Calculated properties

Calculations on a sheet of InCr2FeO4Br4 (on the lattice of InCr2FeO4Cl4) with DFT-PBE yield a workfunction of 5.59 eV.
With DFT-PBE, we obtain for an ultrathin sheet of Ag₂Ga₂SeSTe₂ (remark: doubtful) a workfunction of 4.88 eV.